DFT results

adsorbate-free Rh(111), surface Rh atom (bonded to 9 Rh, and to Al of the adsorbate; level with the adsorbate-free surface's top heavy atom) beside intact adsorbed AlCl3, adsorption density 1.01 nm⁻²; r²SCAN ΔSCF on r²SCAN+rVV10 geometries (remark: its lab check passed, but had no case like this; at best metastable, as a reacted form is lower); Rh 3d5/2 binding energy (referenced to the Fermi level, calibrated to one measured line) 306.84 eV; XPS chemical shift of Rh 3d5/2 from the substrate component -0.38 eV; Rh 3d5/2 XPS shift due to initial-state effects, measured from the substrate's own peak -0.55 eV; relaxation contribution to the Rh 3d5/2 chemical shift with respect to the substrate peak 0.17 eV